DFT results

r2SCAN run on (151)-oriented Ni4Si surface (Cmmm) finished: work function = 5.00 eV
r²SCAN+rVV10 run on (0001)-oriented Bi3Se2Te surface (P-3m1) finished: work function = 4.48 eV
r2SCAN run on PdBi (P63/mmc), (10-10) surface finished: work function = 4.23 eV
r2SCAN run on (001)-oriented CoGa8Li2 surface (P4/mmm), nonmagnetic calculation finished: work function = 4.44 eV
r2SCAN run on (041)-oriented Cd6Mg5 surface (Cmmm) finished: work function = 3.76 eV
r2SCAN run on (211)-oriented Co4Ga3Ge surface (Im-3m) finished: work function = 4.60 eV
r2SCAN run on (110)-oriented Ag2CeSi2 surface (I4/mmm) finished: work function = 3.84 eV
r2SCAN run on (10-1)-oriented C3Mo2Sm2 surface (C2/m) finished: work function = 3.93 eV
PBEsol run on Ti3N2 (R-3c), (01-12) surface finished: work function = 3.14 eV
r2SCAN run on (10-12)-oriented S2Sc3Se surface (P6_3/mmc) finished: work function = 2.97 eV
PBEsol run on (001)-oriented ScSiV surface (P4/nmm) finished: work function = 2.88 eV
r²SCAN+rVV10 run on (131)-oriented Hg2TeY surface (Cmcm) finished: work function = 3.57 eV